DFT results

r²SCAN with HSE06 band edges gives interstitial Al in MgZn7Se8 (F-43m) (an ordered alloy) (remark: a lower state may be missing; the guest may have taken a host atom's site) a zero phonon line (hole capture at charge +1) of 1.27 eV, a relaxation energy (hole capture at charge +1) of 0.61 eV and an emission width at 300 K (hole capture at charge +1) of 0.44 eV.
HSE06 gives an As(La) center in rhombohedral AlLaO3 a zero phonon line (hole capture at charge -1) of 4.07 eV, a relaxation energy (hole capture at charge -1) of 1.68 eV, a mean phonon energy (hole capture at charge -1) of 46 meV, a lower bound on the Huang Rhys factor (hole capture at charge -1) of 36.7, a classical barrier to nonradiative capture (hole capture at charge -1) of 0.85 eV and an emission peak if radiative (hole capture at charge -1) of 2.39 eV.
r²SCAN+rVV10 with HSE06 band edges gives a Pt(Al) center in AlSb a zero phonon line (electron capture at charge 0) of 0.92 eV, a relaxation energy (electron capture at charge 0) of 0.15 eV, a mean phonon energy (electron capture at charge 0) of 23 meV, a lower bound on the Huang Rhys factor (electron capture at charge 0) of 6.3, a classical barrier to nonradiative capture (electron capture at charge 0) of 1.01 eV and an emission width at 300 K (electron capture at charge 0) of 0.21 eV.
HSE06 predicts that Ga on Ge's site in Ge4Se3S (P-1) (an ordered alloy, on the 2i site with 1 S + 2 Se neighbours at a mean 2.53 Å) (remark: a charge may not be stable; not checked against measurements) has a zero phonon line (electron capture at charge 0) of 0.96 eV.
HSE06 predicts that a B(i) center in cubic ordered In0.25Al0.75P (P-43m, #215) (chemically ordered alloy) (remark: a lower state may be missing; a charge may not be stable; this method missed its lab check on levels) has a zero phonon line (hole capture at charge 0) of 1.72 eV, a relaxation energy (hole capture at charge 0) of 0.15 eV, a mean phonon energy (hole capture at charge 0) of 55 meV, a lower bound on the Huang Rhys factor (hole capture at charge 0) of 2.7, a classical barrier to nonradiative capture (hole capture at charge 0) of 4.11 eV and an emission peak if radiative (hole capture at charge 0) of 1.57 eV.
DD-RSH-CAM gives a Pd(i) center in tetragonal TiPbO3 (remark: a lower state may be missing; this method missed its lab check on levels) a zero phonon line (hole capture at charge +1) of 2.29 eV, a relaxation energy (hole capture at charge +1) of 1.25 eV, a mean phonon energy (hole capture at charge +1) of 63 meV, a lower bound on the Huang Rhys factor (hole capture at charge +1) of 19.9, a classical barrier to nonradiative capture (hole capture at charge +1) of 0.22 eV and an emission peak if radiative (hole capture at charge +1) of 1.04 eV.
HSE06 predicts that a Pd(i) center in ZnSe (remark: a lower state may be missing; this method missed its lab check on levels) has a zero phonon line (electron capture at charge +1) of 1.59 eV, a relaxation energy (electron capture at charge +1) of 0.49 eV, a mean phonon energy (electron capture at charge +1) of 17 meV, a classical barrier to nonradiative capture (electron capture at charge +1) of 0.61 eV, an emission peak if radiative (electron capture at charge +1) of 1.10 eV and an emission width at 300 K (electron capture at charge +1) of 0.38 eV.
DD-RSH-CAM gives a Mn(Hf) center in ordered Hf0.5Zr0.5O2 (P-1, #2) (chemically ordered alloy) (remark: this method missed its lab check on levels) a zero phonon line (electron capture at charge -1) of 3.54 eV, a relaxation energy (electron capture at charge -1) of 1.69 eV, a mean phonon energy (electron capture at charge -1) of 74 meV, a lower bound on the Huang Rhys factor (electron capture at charge -1) of 22.8, a classical barrier to nonradiative capture (electron capture at charge -1) of 0.51 eV and an emission peak if radiative (electron capture at charge -1) of 1.85 eV.
r²SCAN with HSE06 band edges gives a Co(i) center in cubic Sc2O3 (remark: a lower state may be missing) a zero phonon line (electron capture at charge +2) of 3.31 eV, a relaxation energy (electron capture at charge +2) of 0.84 eV, a mean phonon energy (electron capture at charge +2) of 68 meV, a lower bound on the Huang Rhys factor (electron capture at charge +2) of 12.3, a classical barrier to nonradiative capture (electron capture at charge +2) of 1.83 eV and an emission width at 300 K (electron capture at charge +2) of 0.60 eV.
r²SCAN+rVV10 with HSE06 band edges gives an Al(i) center in 2H-MoTe2 (remark: a lower state may be missing) a zero phonon line (electron capture at charge 0) of 0.62 eV, a relaxation energy (electron capture at charge 0) of 0.04 eV and an emission width at 300 K (electron capture at charge 0) of 0.11 eV.
HSE06 predicts that a Cr(Si) center in zircon (ZrSiO4) (remark: this method missed its lab check on levels) has a zero phonon line (hole capture at charge -1) of 3.76 eV, a relaxation energy (hole capture at charge -1) of 1.25 eV, a mean phonon energy (hole capture at charge -1) of 85 meV, a lower bound on the Huang Rhys factor (hole capture at charge -1) of 14.6, a classical barrier to nonradiative capture (hole capture at charge -1) of 1.26 eV and an emission peak if radiative (hole capture at charge -1) of 2.51 eV.
DD-RSH-CAM predicts that a Ti(i) center in monoclinic Al7BN8 (Cm, #8) (chemically ordered alloy) (remark: a lower state may be missing; the guest may have taken a host atom's site; this method missed its lab check on levels) has a zero phonon line (hole capture at charge +1) of 3.28 eV, a relaxation energy (hole capture at charge +1) of 0.83 eV, a mean phonon energy (hole capture at charge +1) of 84 meV, a lower bound on the Huang Rhys factor (hole capture at charge +1) of 9.9, a classical barrier to nonradiative capture (hole capture at charge +1) of 1.81 eV and an emission peak if radiative (hole capture at charge +1) of 2.45 eV.